DFT results

Q: What does r2SCAN + spin-orbit coupling give for hole transport in SnB2F8 (space group C2/m)?
A: The maximum power factor divided by relaxation time at 300 K is 14 ×10¹⁰ W/(m K² s), the maximum power factor divided by relaxation time at 600 K is 25 ×10¹⁰ W/(m K² s) and the maximum power factor divided by relaxation time at 900 K is 31 ×10¹⁰ W/(m K² s).

Task: estimate the r2SCAN + spin-orbit coupling result for hole transport in Ti3La2Na2O10 (space group I4/mmm).
Answer: maximum power factor divided by relaxation time at 300 K 30 ×10¹⁰ W/(m K² s), maximum power factor divided by relaxation time at 600 K 42 ×10¹⁰ W/(m K² s) and maximum power factor divided by relaxation time at 900 K 48 ×10¹⁰ W/(m K² s)